Computed values

r²SCAN+rVV10 gives a hexagonal wurtzite AlN(0001) slab between the Si-terminated (111) surfaces of two CoSi2 electrodes shorted together (8 cation planes thick, fluorite-type CoSi2 strained to fit the film, abrupt single-domain model, at the interface that the polarization points toward) (remark: not checked against measurements; an electrode reconstructed) an areal density of contacts from the film's Al to the electrode's Si of 12.0 per nm², a shortest length of contacts from the film's Al to the electrode's Si of 2.41 Å, a mean length of contacts from the film's Al to the electrode's Si of 2.68 Å, an areal density of contacts from the film's Al to the electrode's Co of 6.0 per nm², a shortest length of contacts from the film's Al to the electrode's Co of 2.90 Å and a mean length of contacts from the film's Al to the electrode's Co of 2.92 Å.